DFT results

r2SCAN predicts that monoclinic Hf0.5Zr0.5O2, space group P21/c, with In on 12.5% and Nb on 12.5% of cation sites (stress-free, one quasi-random Hf12Zr12In4Nb4O64 cell) has a ⟨ε^S⟩, static relative permittivity of 20.3, a smallest principal static relative permittivity, strain-clamped of 16.3, a median principal value of the static relative permittivity tensor, constant strain of 21.5 and a largest principal static εr at constant strain of 23.1.

PBEsol + Boltzmann transport with a constant mean free path predicts that hexagonal B1 Si2 Ti6 (P-62m) (r2SCAN structure) (remark: not checked against measurements) has a transverse ordinary magnetoresistance Δρ/ρ0 (three-axis mean, B × mean free path = 100 T·nm) of 0.44 %, a transverse ordinary magnetoresistance Δρ/ρ0 (three-axis mean, B × mean free path = 1000 T·nm) of 24 %, a longitudinal orbital magnetoresistance Δρ/ρ at Bℓ = 100 T nm, averaged over three axes of 0.23 % and a longitudinal orbital magnetoresistance Δρ/ρ at Bℓ = 1000 T nm, averaged over three axes of 11 %.

rev-vdW-DF2//r2SCAN+rVV10 gives tetrakis(ethylmethylamido)hafnium adsorbed on amorphous Ta2O5 surface bearing 4.7 OH groups per nm² (1.27 nm² cell) (remark: not checked against measurements; crowded by its periodic images; one patch of a glass that a learned potential made; the slab has a lower form) a molecular adsorption energy (negative if bound) of -1.77 eV.

r2SCAN + one-dimensional multiphonon theory with HSE06 coupling gives the La_{Hf}-H_{i} complex in baddeleyite-type hafnium oxide (net spin 1 μB at charge -1 and 0 μB at charge -2, in a metastable form at charge -1) (remark: one charge is never the lowest (negative U); the host also self-traps holes; from an extrapolated curve; other routes probably dominate; near or past the s-wave limit, so it only shows fast capture; depends on where the coupling is taken; such values missed their lab check badly, and real capture can be far faster) a hole-capture cross section of the -2 charge state at 300 K, direct multiphonon process of 8.1e-14 cm².

PBEsol predicts that O randomly substituted for C in cubic tantalum carbide (TaC) (Fm-3m) (2.9 per 100 lattice sites, or 6% of the C sites) has a r.m.s. atomic displacement √⟨u²⟩ relative to the lattice sites of 0.06 Å and a largest principal strain against the perfect crystal at equal volume (in any cell, uncertain by up to 2 points) of 0.1 %.

PBE0-D3(BJ)//ωB97X-D3(BJ) gives dissociative ionization of gaseous TeO2F2 into TeO2F + F⁺ + 2 e⁻ by electron impact (remark: not checked against measurements) a thermodynamic energy threshold E_thr at 0 K of 20.67 eV.

rev-vdW-DF2 gives Nb on W's site beside N on S's site in free-standing monolayer 2H-WS2 (remark: such values missed their lab check) a (-1/0) level relative to the valence band maximum of 0.84 eV, a (-1/0) level's depth below the conduction band minimum of 1.03 eV, a (0/-1) charge transition level relative to the vacuum level of -5.09 eV, a (-2/-1) level relative to the valence band maximum of 1.89 eV, a (-2/-1) level's depth below the conduction band minimum of -0.03 eV and a (-1/-2) charge transition level relative to the vacuum level of -4.04 eV.

HSE06 on r2SCAN geometries predicts that an O atom (bonded to 1 In, 1 Ga and 1 Zn at 1.82 to 2.02 Å) in a-InGaZnO4 (low density, 5.24 g/cc) (defect-free, quenched sample 5) (remark: such values missed their lab check; a learned potential made the glass) has a ¹⁷O C_Q of 5.52 MHz.

rev-vdW-DF2//r2SCAN+rVV10 gives the etch step *OH + *OH → *O + H2O(g) (H2O forming from OH and a neighbouring OH; once the site has reacted with 2 HF) on bare rutile-phase TiO2(110) slab (1.15 nm² cell) (remark: not checked against measurements; other bonds change too; sensitive to the slab's thickness; the initial surface may have a lower form) a ΔEr to the separated products at the best site found of 1.00 eV.

optB88-vdW//rev-vdW-DF2 gives TaF5 adsorbed on Al-terminated Al3Ta(110) (remark: the same calculation in rev-vdW-DF2 missed its lab check) an adsorption energy (negative values indicate binding) of -2.34 eV and a formation energy (reference species: Ta(s), HF(g), H2(g)) of -8.07 eV.

transition-state theory on RPBE//r2SCAN+rVV10 predicts that the etch step *AlBr + *Br → AlBr2(g) (the Al is an adatom, and takes Br from the terrace) on Al(111) with its terrace covered by 0.9 Br per nm² (1.10 nm² cell) (remark: not checked against measurements; the products lie above the transition state; the saddle may be that of another motion) has a log10(k/s⁻¹) for barrier crossing at 25 °C of 11.4, a log10(k/s⁻¹) for barrier crossing at 250 °C of 11.8 and a log10(k/s⁻¹) for barrier crossing at 600 °C of 12.1.

scalar-relativistic r2SCAN gives a two-atom system of uncharged Br and Sb in free space (lowest electronic state found, spin-unrestricted) a ⟨S²⟩(R = 0.3 Å) of 2.02, a ⟨S²⟩(R = 0.35 Å) of 2.02, a ⟨S²⟩(R = 0.4 Å) of 2.00, a ⟨S²⟩(R = 0.45 Å) of 6.01, a ⟨S²⟩(R = 0.5 Å) of 6.01 and a ⟨S²⟩(R = 0.6 Å) of 6.01.

PBE0-D3(BJ)//ωB97X-D3(BJ) predicts that the gas-phase protolysis RhCl(CO)2 + CH3OH → Rh(CH3O)(CO)2 + HCl (remark: the same calculation in ωB97M-V missed its lab check on transition metals' reaction enthalpies) has a molar reaction enthalpy ΔrH at T = 298 K of 78.5 kJ/mol.

r2SCAN on r2SCAN+rVV10 geometries gives a C atom (bonded to 3 H and N; one of 8 alike) of intact adsorbed Hf(NMe2)4 on pristine iridium (111) substrate (coverage 0.98 per nm²) a Bader charge on C in the ground state of 0.33 e, a net Bader charge of the core-ionized carbon atom, core-hole charge included of -0.80 e, a Bader electrons gained by the adsorbate upon core-hole creation (overestimates the charge transfer) of 0.55 and a max–min spread in initial-state C 1s chemical shifts among like atoms of 0.35 eV.

r2SCAN + harmonic transition-state theory predicts that an N vacancy near the interface of Si3N4 on the polar faces of Al0.25Ga0.75N (1.2 Å into the amorphous Si3N4 from interface 1, the metal face, (0001), of Al0.25Ga0.75N against Si3N4, total charge +1, reaction: the N vacancy + H2 → 2 H on its cations) (remark: one path at one site in one model; only H's modes are counted; no tunnelling; not checked against measurements) has a KIE (kH/kD) of the forward reaction at 125 °C of 2.2, a KIE (kH/kD) of the forward reaction at 400 °C of 2.0, a ratio of reverse rate constants for H and D, kr(H)/kr(D), at 125 °C of 2.2 and a ratio of reverse rate constants for H and D, kr(H)/kr(D), at 400 °C of 1.7.

r2SCAN predicts that a Zn atom (bonded to 4 O; 3.66 Å from the defect) at interstitial H (charge -1; as H on metal; nearest metals In at 2.1 Å, In at 2.2 Å, In at 2.2 Å, In at 2.9 Å and Zn at 2.9 Å) in amorphous oxide with a metal composition of In:Ga:Zn = 5:1:6 (remark: not checked against measurements; a learned potential made the glass; usually not the lowest form at this charge; without the cell's charged background, about 0.2 eV higher per unit of positive charge; with the core hole its sign may differ) has an initial-state ΔBE(Zn 1s) vs. the Zn mean in the defect-free film of -0.06 eV and a Zn 1s binding energy shift in the initial-state approximation, relative to the same atom without the defect of 0.09 eV.

rev-vdW-DF2 gives the band of the N-H stretch of hydrogen-bonded NH3 bonded to Al (the lower in wavenumber of 2 such; 3 modes per cell) on AlN(0001), with NH2 on three in four of the top Al atoms and NH3 on the rest (1.0 nm² cell) (remark: the slab has an unscreened polarization field) an average length of the bonds undergoing the stretching vibration of 1.056 Å.

transition-state theory on r2SCAN+rVV10 (no better than guessing on published processes) predicts that the initial uptake of bis(ethylcyclopentadienyl)ruthenium after the inhibitor butyltrihydroxysilane (100 Pa; a layer with a one-molecule gap in each cell wherever it stays) on bare TiN(100) versus amorphous Si3N4 with 4.3 NH2 and 4.3 NH per nm² (precursor at 10 Pa) (remark: this method missed its lab check on sticking probabilities; first steps on ideal surfaces, not a film's selectivity; one patch of a glass that a learned potential made; the limits are for a further step that takes 1 s or no time; the slab has a lower form; this approach missed its lab check on selectivity; uptake on Si3N4 may be too high; uptake on TiN(100) may be too low) has a lower bound on log10 of the TiN(100):Si3N4 uptake-rate ratio at 150 °C of -51.8 and an upper-bound log10 uptake-rate ratio TiN(100)/Si3N4 at 150 °C of -49.2.

r2SCAN on r2SCAN+rVV10 geometries predicts that an associated pair of B-on-Al and Sc-on-Al defects in wurtzite AlN, located at the 180° domain wall with wall plane (21-30) (an IDB* with a kink every 2½ cells, whose step moves those kinks, charge 0, defect at (0.333, 0.667, 0) and (-0.333, 0.333, -0.5) of the non-polar parent's cell, one defect per 82 Å² of wall) (remark: not checked against measurements) has an energy of attraction between the defect and the domain wall (negative if they repel) of 0.160 eV and an abs(ΔE) between the two domains of 0.094 eV.

rev-vdW-DF2 gives the reaction Ti(C6H6)* → Ti(cyclo[CCHCHCHCHCH])* + H* on Al-terminated Al3Ti(110) (remark: this method puts whole depositions too far uphill) a ΔEr (each adsorbed species calculated separately) of 0.76 eV.

transition-state theory on HSE06-D3(BJ)//r2SCAN+rVV10 predicts that the reaction PH3 → PH2* + H* on clean p(2×2)-reconstructed Ge(100) surface with asymmetric dimers (1.28 nm² cell, gas at 10 Pa) (remark: r2SCAN+rVV10 missed its lab check on sticking probabilities; a by-product's leaving isn't counted; a lower path may exist; the product can fall back, so it assumes a further step that takes 1 s) has a log10 of the net turnover frequency in s⁻¹ at 150 °C, neglecting competing reactions of 3.6, a log10 of the net turnover frequency in s⁻¹ at 250 °C, neglecting competing reactions of 1.9, a log10 of the net turnover frequency in s⁻¹ at 350 °C, neglecting competing reactions of -0.1 and a log10 of the net turnover frequency in s⁻¹ at 450 °C, neglecting competing reactions of -1.6.

ωB97M-V//ωB97X-D3(BJ) gives the gas-phase dissociative ionization e⁻ + ReO2(OMe) → ReO(OMe) + O⁺ + 2 e⁻ (remark: not checked against measurements) a thermodynamic energy threshold E_thr at 0 K of 20.54 eV.

B2GP-PLYP-D3(BJ)//ωB97X-D3(BJ) predicts that dissociative electron attachment to gas-phase C4H2 yielding CHCCC⁻ + H (parent molecule: butadiyne) (remark: not checked against measurements) has a thermodynamic energy threshold E_thr at 0 K of 2.09 eV.

ωB97M-V//ωB97X-D3(BJ) gives the gas-phase electron-impact dissociative ionization e + POI → PI⁺ + O + 2e (remark: not checked against measurements) a thermodynamic energy threshold E_thr at 0 K of 14.93 eV.